DFT results

## CuAuSe [Pnma, no. 62]
r2SCAN+rVV10 results
formation enthalpy: -0.1 eV/atom

## LiSi2B [P4_2/nmc, no. 137]
r²SCAN results
formation enthalpy: -0.2 eV/atom

## rock-salt yttrium arsenide
r2SCAN+rVV10 results
formation enthalpy: -1.8 eV/atom
measured: formation enthalpy -77.4 kcal/mol (NaCl structure)

## Y4Sc4Rh9B10 [P6/mmm, no. 191], non-spin-polarized
r²SCAN results
formation enthalpy: -0.8 eV/atom

## Au5BO4 [P1, no. 1]
r²SCAN results
formation enthalpy: -0.6 eV/atom

## NiCuSi2 [P-4m2, no. 115], non-spin-polarized
r²SCAN results
formation enthalpy: -0.3 eV/atom

## SrSc2O2 [P2_1, no. 4]
r²SCAN results
formation enthalpy: -2.5 eV/atom

## Li6MgI8 [Fm-3m, no. 225]
r²SCAN results
formation enthalpy: -1.3 eV/atom

## TiRuTeO7 [P21]
r2SCAN+rVV10 results
formation enthalpy: -1.8 eV/atom

## Sr2CuNiCoFeN4 [P2, no. 3]
r²SCAN results
formation enthalpy: -0.3 eV/atom

## HgWI6 [P-1, no. 2]
r2SCAN+rVV10 results
formation enthalpy: -0.2 eV/atom

## Mg2HfV [P4/nmm, no. 129]
r²SCAN results
formation enthalpy: 0.1 eV/atom

## NiGa2ZrN4 [Pmmm, no. 47]
r²SCAN results
formation enthalpy: -0.7 eV/atom

## Mn5AgAs2 [I4/mcm, no. 140]
r2SCAN+rVV10 results
formation enthalpy: -0.1 eV/atom

## Mo2CoAs3 [R-3m]
r2SCAN+rVV10 results
formation enthalpy: -0.1 eV/atom

## Cu8In6RhSnO16 [P1, no. 1]
r²SCAN results
formation enthalpy: -1.2 eV/atom